Simulation summary

Compound & Symmetry & Case & Method & Result \\
\hline
MoRu intermetallic & #187 & (11-20)-oriented surface, thickness t = 6.8 Å & PBEsol & mean nearest-neighbor separation 2.580 Å; height difference between the highest and lowest nuclei in the film 5.293 Å; minimum atomic pair distance r$_{min}$ 2.554 Å \\
scandium selenide (ScSe) & - & film with its surfaces parallel to the (001) planes, approx. thickness 8 Å, In instead of the outermost Sc & PBEsol & mean nearest-neighbor separation 2.731 Å; thickness d from the bottommost to the topmost atom 7.204 Å; distance from a substituted site to the nearest host atom in the film 2.856 Å \\
silver tantalum oxide (AgTaO$_{3}$) & #167 & (11-20)-oriented surface, thickness t = 10.9 Å & PBEsol & mean nearest-neighbor separation 1.988 Å; height difference between the highest and lowest nuclei in the film 10.36 Å; minimum atomic pair distance r$_{min}$ 1.837 Å \\
MnFe$_{2}$Co$_{2}$ intermetallic & #44 & (010)-oriented surface, thickness t = 3.5 Å & PBEsol & mean nearest-neighbor separation 2.413 Å; height difference between the highest and lowest nuclei in the film 2.220 Å; minimum atomic pair distance r$_{min}$ 2.400 Å \\
InGaAl2N4 & I-4 & (100) surface, 4.6 Å film & PBE & mean nearest-neighbor separation 1.837 Å; height difference between the highest and lowest nuclei in the film 3.836 Å; minimum atomic pair distance r$_{min}$ 1.504 Å \\
β-GaSe & P63/mmc & sheet, 2 layers & PBE+D3(BJ) & mean nearest-neighbor separation 2.459 Å; thickness d from the bottommost to the topmost atom 12.79 Å; average layer-to-layer distance 7.981 Å \\
ordered Cd$_{0.5}$Hg$_{0.5}$S & #156 & (11-20)-oriented surface, thickness t = 4.2 Å & PBEsol & mean nearest-neighbor separation 2.443 Å; height difference between the highest and lowest nuclei in the film 2.465 Å; minimum atomic pair distance r$_{min}$ 2.440 Å \\
wurtzite InP & - & (11-20)-oriented surface, thickness t = 8.4 Å & r2SCAN & mean nearest-neighbor separation 2.517 Å; height difference between the highest and lowest nuclei in the film 6.662 Å; minimum atomic pair distance r$_{min}$ 2.493 Å \\
Ag2 Br1 Cl2 Li1 & #156 & (11-20)-oriented surface, thickness t = 5.8 Å & PBEsol & mean nearest-neighbor separation 2.457 Å; height difference between the highest and lowest nuclei in the film 5.567 Å; minimum atomic pair distance r$_{min}$ 2.331 Å \\
cobalt tungsten phosphide (CoWP) & #62 & (100)-oriented surface, thickness t = 11.6 Å & PBE & mean nearest-neighbor separation 2.272 Å; height difference between the highest and lowest nuclei in the film 11.36 Å; minimum atomic pair distance r$_{min}$ 2.170 Å \\
ordered Hf$_{0.5}$Zr$_{0.5}$N & #123 & (110)-oriented surface, thickness t = 11.3 Å & PBEsol & mean nearest-neighbor separation 2.216 Å; height difference between the highest and lowest nuclei in the film 9.246 Å; minimum atomic pair distance r$_{min}$ 2.142 Å \\
WZ AlAs & - & (11-20)-oriented surface, thickness t = 10.0 Å & PBEsol & mean nearest-neighbor separation 2.437 Å; height difference between the highest and lowest nuclei in the film 8.428 Å; minimum atomic pair distance r$_{min}$ 2.405 Å \\
CaC2 & I4/mmm & (001) surface, 15.8 Å film & r2SCAN & mean nearest-neighbor separation 1.686 Å; height difference between the highest and lowest nuclei in the film 13.97 Å; minimum atomic pair distance r$_{min}$ 1.251 Å \\
zinc-blende AlP & - & (110)-oriented surface, thickness t = 5.8 Å & r2SCAN & mean nearest-neighbor separation 2.338 Å; height difference between the highest and lowest nuclei in the film 4.214 Å; minimum atomic pair distance r$_{min}$ 2.317 Å \\
CdS & P63/mmc & (11-20) surface, 11.5 Å film & PBE & mean nearest-neighbor separation 2.643 Å; height difference between the highest and lowest nuclei in the film 11.66 Å; minimum atomic pair distance r$_{min}$ 2.641 Å \\
molybdenum arsenide (MoAs) & #194 & (11-20)-oriented surface, thickness t = 6.6 Å & PBEsol & mean nearest-neighbor separation 2.468 Å; height difference between the highest and lowest nuclei in the film 5.634 Å; minimum atomic pair distance r$_{min}$ 2.413 Å \\